Compound & Space group & System & Functional & Remark & Result \\
\hline
tetragonal NaNbO3 & P4/mbm & - & DFT (PBEsol) & - & energy per atom referenced to the Cmcm structure 3.40 meV per atom \\
Pb2BiNbO6 & Pmm2 & - & DFT (PBE) & - & calculated minimum direct band gap 1.629 eV \\
monoclinic AlCl3 & C2/m & +2.4% biaxial strain in the (001) plane, other dimensions held & PET-MAD-S 1.6+D3(BJ) (machine-learned potential) & - & strain energy per atom 8.054 meV per atom; direction-averaged in-plane stress σip (positive for tension) 2.336 GPa \\
monoclinic Hf6TaSi7 & C2/m & - & rSCAN & - & density of electronic states g(E) within roughly 0.4 eV on either side of the Fermi level 0.307 states/eV per atom \\
orthorhombic Ti8CN3 & C222 & at 8 GPa & GFN1-xTB (tight binding) & - & cell volume per atom 11.9 Å3/atom \\
orthorhombic ScPb2NbO6 & Amm2 & -3% biaxial strain in the (100) plane & DFT (PBE) & - & a-axis length 8.283 Å; lattice parameter b 5.713 Å; lattice parameter c 5.843 Å; mass density 7.787 g/cm^3; nearest-neighbor distance averaged over all atoms 2.044 Å; shortest Sc–X distance (X in the first shell) 1.998 Å \\
monoclinic ordered Si0.5Ge0.375Sn0.125 & Cm & +2.4% uniaxial strain along [010], other dimensions held & optB88-vdW & doubtful: the gap is so narrow that the bands may be crossed or inverted & calculated energy gap 0.07 eV \\
monoclinic ordered Cd0.5Zn0.5Te & Cm & +3% biaxial strain in the (001) plane, other dimensions held & HSE06@PBE & - & calculated energy gap 1.37 eV \\
tetragonal Pr2RuFeSi2 & P-4m2 & - & PET-OMat-S (machine-learned potential) & - & cell volume per atom 20.3 Å3/atom \\
tetragonal KLiTe & P4/nmm & - & GW (G0W0 from PBE) & - & calculated minimum direct band gap 3.926 eV \\
trigonal ordered Ga0.5Al0.5N & P3m1 & -1.6% biaxial strain in the (0001) plane & GLLB-SC & - & calculated minimum direct band gap 4.234 eV \\
trigonal Hf3Nb3C4 & P3m1 & at 16 GPa & DFT (PBEsol) & - & calculated energy gap 0.00 eV \\